First-principles data

- 4H-carborundum, pair made of Si-site vanadium and Si-site Mg, 4H polytype, charge 0, spin 1/2, on the hexagonal site of Si and the quasi-cubic site of Si, about C1 symmetry, nucleus: Si with 4 C at 1.85 to 1.89 Å, 1.85 Å from the atom with the most spin, the lower in isotropic coupling's size of 2 such: DD-PBE0 on HSE06 geometries (remark: the isotropic part lacks core polarization) isotropic ²⁹Si hyperfine coupling a 21.0 MHz, axial ²⁹Si hyperfine coupling b (A∥ = a + 2b) 0.30 MHz
- elemental silicon-I, Ni_i–In_Si complex, charge 0, spin 1/2, about Cs symmetry, nucleus: Si with 1 Ni at 2.27 Å and 4 Si at 2.34 to 2.45 Å, 2.27 Å from the atom with the most spin: r²SCAN on HSE06 geometries (remark: the isotropic part lacks core polarization) isotropic ²⁹Si hyperfine coupling a -13.9 MHz, axial ²⁹Si hyperfine coupling b (A∥ = a + 2b) -8.86 MHz